First-principles data

clean (110) surface of molybdenum, reaction MoO2Cl2 → MoO2Cl* + Cl* at a full inhibitor layer of (dimethylamino)trimethylsilane (bound by SiMe3(NMe2) → SiC5H14N* + ½ H2; 2.0 per nm²), less one molecule per cell,, surface cell area 1.54 nm², p = 10 Pa / transition-state theory on optB88-vdW//r2SCAN+rVV10 (remark: not checked against measurements; with estimated vibrations) / log10 of the forward rate per site in s⁻¹, ignoring the reverse reaction (400 °C) 4.2
OH-terminated a-WO₃ (4.1 OH/nm²) as a model for tungsten native oxide, reaction BuPO3H2 → PC4H11O3(H)* (in which the surface's O-H bond parts, with what it took from the surface in brackets; BuPO3H2 = butylphosphonic acid), surface cell area 1.46 nm², p = 10 Pa / transition-state theory on optB88-vdW//r2SCAN+rVV10 (remark: r2SCAN+rVV10 missed its lab check on sticking probabilities; no saddle was found; one patch of a glass that a learned potential made) / log10 of the forward rate per site in s⁻¹, ignoring the reverse reaction (250 °C) 4.3
hydroxylated monoclinic ZrO2(-111), with 4.5 bridging OH per nm², reaction butanal → C4H8O* (in which its C bonds to the surface's O), 1.33 nm² cell, gas at 10 Pa / transition-state theory on ωB97M-V//r2SCAN+rVV10 (remark: r2SCAN+rVV10 missed its lab check on sticking probabilities; a higher saddle may lie on the way; includes a rearrangement of the surface; no saddle was found) / log10 of the forward rate per site in s⁻¹, ignoring the reverse reaction (250 °C) 4.4
methylated a-SiO₂ (SiOCH model) with 2.8 Si-CH₃ and 1.4 OH per nm², reaction O-H* + Mo(C6H6)2 → O-Mo(C6H6)(C6H6·H)*, surface cell area 1.45 nm², p = 10 Pa / transition-state theory on rev-vdW-DF2//r2SCAN+rVV10 (remark: this method missed its lab check on sticking probabilities; a lower path may exist; a structure isn't fully relaxed; one patch of a glass that a learned potential made; the slab may have a lower form) / log10 of the forward rate per site in s⁻¹, ignoring the reverse reaction (250 °C) -7.9